Calculated properties

## Hf2ZrVSe8 (space group P2/m), Ti-for-Hf substitution (site 1 of 2), 1 in every 4 substituted
rVV10 results
unit cell dimension a: 6.433 angstrom
length of lattice vector b: 3.709 angstrom
c-axis length: 12.25 angstrom
mean distance between the dopant and its 6 nearest neighbours: 2.635 angstrom
relative change in volume per atom: -1.045 %

## TiAlV2C4 (space group C2/m), (0 1 0) face, 7.4 Å slab
HSEsol results
workfunction: 4.74 eV

## FeGa5 (space group I4/mcm), Si-for-Ga substitution (2-fold site), 1 in every 20 substituted
DFT-PBEsol results
electronic density of states near the Fermi level (within about 0.4 eV): 0.607 states/eV per atom
spin polarization near the Fermi level: -11.05 %
maximum spin magnetic moment on a single atom: 0.273 μB

## ScTiMn4 (space group F-43m)
DFT-r2SCAN results
remark: doubtful
electronic density of states near the Fermi level (within about 0.4 eV): 0.818 states/eV per atom
spin polarization near the Fermi level: 25.55 %
maximum spin magnetic moment on a single atom: 1.444 μB

## ScIn2AlO6 (space group C2/m), Lu substituting for Sc, 1 in 4
DFT-HSE06 results
computed largest energy gap near the Fermi level: 3.132 eV
computed energy gap between occupied and unoccupied states: 3.132 eV

## CuAlSnSe4 (space group Imma), Cd substituting for Cu, 1 in 4
DFT-r2SCAN results
unit cell dimension a: 7.623 angstrom
length of lattice vector b: 7.729 angstrom
c-axis length: 10.96 angstrom
mean distance between the dopant and its 4 nearest neighbours: 2.599 angstrom
relative change in volume per atom: 3.275 %

## Ni2Cu3Al3 (space group P-62m), (10-10) face, 16.8 Å slab
DFT-HSE06 results
remark: doubtful: it includes the strain energy of another functional's geometry
surface energy γ: 1.99 J m-2

## Sr4RhAg2 (space group C2/m), (110) surface, 8.8 Å film
DFT-PBEsol results
surface energy γ: 0.62 J m-2

## CdZn2O3 (space group Pm), neutral Cd vacancy (site 1 of 2), 24-atom cell, from the pure elements
DFT-r2SCAN results
ΔEf: 5.10 eV

## SrAg3Ga2 (space group C2/m), (1 1 0) face, 8.2 Å slab
DFT-HSE06 results
workfunction: 3.23 eV

## Ca2CuO3 (space group Immm)
HISS results
electronic density of states near the Fermi level (within about 0.4 eV): 0.085 states/eV per atom

## LaAu3Ge (space group Cm), (0 1 0) face, 9.7 Å slab
DFT-PBEsol results
computed Eg: 0.00 eV